Within PBEsol, La3CeCu2O8 (Amm2) (2 GPa) is found to have a maximum first-shell Ce–neighbour separation r_max of 2.251 Å and a volumetric strain of -1.287 %. Within r2SCAN, CeRu2CP (Cmcm) (+0.75% biaxial strain in the (001) plane) is found to have a maximum first-shell Ce–neighbour separation r_max of 2.673 Å and an εzz (z normal to the (001) plane) of -0.624 %. Within PBEsol, Mg4Ce2PtCu (Amm2) is found to have a maximum first-shell Ce–neighbour separation r_max of 3.396 Å. Ce2N2Cl5 (Cmmm) (4 GPa) was studied in r2SCAN, where its maximum first-shell Ce–neighbour separation r_max equals 1.982 Å and its volumetric strain equals -10.55 %.